Task: estimate the r2SCAN+rVV10 with HSE06 band edges result for La on the Ba site in CaAl2Si2-type Mg2BaAs2 (#164) (defect formation energy minimized over growth conditions).
Answer: formation energy with Fermi level in mid gap -0.43 eV

Task: estimate the r2SCAN with HSE06 band edges result for S on the As site in Ca3Ge2As4 (#14) (Wyckoff site 4e at 0.0, 0.56, 0.75, growth conditions giving the lowest defect formation energy) (remark: further charges may be stable).
Answer: formation energy with Fermi level in mid gap 1.08 eV

Task: estimate the r2SCAN with HSE06 band edges result for N on the O site in UBa2Na2O2S4 (#2) (defect formation energy minimized over growth conditions) (remark: further charges may be stable).
Answer: formation energy with Fermi level in mid gap 2.15 eV

Task: estimate the r2SCAN with HSE06 band edges result for interstitial Se in Cu2SiSe3 (Cc) (in the growth that favours it most) (remark: further charges may be stable).
Answer: formation energy with Fermi level in mid gap 2.66 eV

Task: estimate the r2SCAN with HSE06 band edges result for As on the Si site in iridium silicide (Ir3Si5) (#14) (Wyckoff site 4e at 0.45, 0.22, 0.31, growth conditions giving the lowest defect formation energy).
Answer: formation energy with Fermi level in mid gap 0.85 eV

Q: What does r2SCAN with HSE06 band edges give for F on O's site in Mg3ZnO4 (Pm-3m) (site 3d at 0.5 0 0, in the growth that favours it most)?
A: The formation energy with Fermi level in mid gap is 0.46 eV.

Task: estimate the r2SCAN+rVV10 with HSE06 band edges result for Ti on V's site in V2O3(SeO3)2 (P21/c) (site 4e at 0.39 0.13 0.63, in the growth that favours it most).
Answer: formation energy with Fermi level in mid gap 1.66 eV

Task: estimate the r2SCAN with HSE06 band edges result for interstitial Na in Na3AgO2 (Ibam) (in the growth that favours it most).
Answer: formation energy with Fermi level in mid gap 2.00 eV

Q: What does r2SCAN with HSE06 band edges give for Co on the Ca site in strontium calcium sulfide (SrCa5S6) (#12) (Wyck. 4h, x/a = 0, y/b = 0.17, z/c = 0.5, allowed chemical potentials that minimize the defect's E_f)?
A: The formation energy with Fermi level in mid gap is 1.35 eV.

Task: estimate the r2SCAN with HSE06 band edges result for a vacancy on the Pd sublattice in lanthanum zinc palladium oxide (La2ZnPdO6) (#14) (assuming phase equilibrium with the bulk decomposition products) (remark: further charges may be stable).
Answer: formation energy with Fermi level in mid gap 5.05 eV

Q: What does r2SCAN+rVV10 with HSE06 band edges give for Cu on Mo's site in 2H-MoS2 (P63/mmc) (in the growth that favours it most)?
A: The formation energy with Fermi level in mid gap is 3.53 eV.

Task: estimate the r2SCAN+rVV10 with HSE06 band edges result for antisite S on the Se sublattice in Cd4SeS3 (#31) (defect formation energy minimized over growth conditions).
Answer: formation energy with Fermi level in mid gap -0.03 eV